Simulation summary

At the hybrid DFT (HSE06) level, Li_Mg in Na4MgTeO6 [#5] (remark: further charges may be stable) shows a transition level above valence band (+1/0) of 0.55 eV, a transition level below conduction band (+1/0) of 4.05 eV, a transition level above valence band (0/-1) of 1.11 eV and a transition level below conduction band (0/-1) of 3.49 eV.
At the r²SCAN+U level, a (011)-oriented Mn3(PO4)2 surface [#14] (top layer a half layer of O, then Mn, a half layer of O and P) shows a surface energy of 0.55 J/m2.
According to DFT (r2SCAN), a (01-12)-oriented NiCr3(SO4)6 surface [#146] (top layer a half layer of O, then O) has a work function of 8.00 eV.
At the hybrid DFT (HSE06) level, F on O's site in HfTiO4 [P-1] (site 2i at 0.22 0.08 0.88) shows an emission width at 300 K (hole capture at charge 0) of 0.67 eV.
According to r²SCAN+rVV10 with HSE06 band edges, V on Cd's site in Cd4TeSe2S [I-42m] (in the growth that favours it most) has a formation energy with Fermi level in mid gap of 1.08 eV.
According to DFT (r2SCAN), the Ti_Si-Vac_Si complex in 4H-SiC (remark: Ti_Si–v_Si(0) can rearrange into a lower defect; Ti_Si–v_Si(-1) can rearrange into a lower defect; Ti_Si–v_Si can rearrange into a lower defect) has a transition level above valence band (0/-1) of 0.70 eV.
According to DFT (r2SCAN), 6H-perovskite Ba3ZnSb2O9 has an energy of formation of -2.32 eV/atom.
At the DFT (r2SCAN) level, a (11-21)-oriented YbRhSn surface [#189] (top layer 2 Rh, then 2 Yb) shows a work function of 3.67 eV.